Simulation summary

Compound	Symmetry	Theory	Computed band gap [eV]
LaPbLiCl6	P3	hybrid DFT (HSE06)	5.01